First-principles data

interstitial oxygen near the interface between amorphous La2O3 and the underlying amorphous SiO2 (interface 1, depth 3.3 Å into a-La2O3, CN(La) = 3 and CN(O) = 1 for charge 0, CN(La) = 4 for charge -2) was studied in r²SCAN (remark: one site in one model; a metastable level in HSE06; the defect moves or rebonds away from this site; the same calculation in HSE06 missed its lab check), where its transition level above valence band of amorphous La2O3 (0/-1) equals 1.35 eV.

an O vacancy with added 2 H near the interface of amorphous La2O3 on amorphous HfO2 (0.5 Å into the amorphous HfO2 from interface 1) was studied in HISS (remark: one site in one model; includes a wider rearrangement of the stack; the same calculation in HSE06 missed its lab check), where its transition level above valence band of amorphous La2O3 (+2/0) equals 3.58 eV.